half-Heusler ScPtSb (space group F-43m) by r2SCAN+rVV10, harmonic => r²SCAN maximum phonon frequency ω_max 271 cm-1, most negative vibrational frequency with the r2SCAN meta-GGA (0 if all frequencies are real) 0 cm-1, r2SCAN frequency of the lowest optical mode at Γ (negative values denote imaginary frequencies) 157 cm-1, average vibrational frequency of Sb (r2SCAN) 148 cm-1, RMS displacement of Sb along one axis at 0 K (r2SCAN) 0.0325 Å, antimony mean force constant ⟨F⟩ calculated with r2SCAN 170 N/m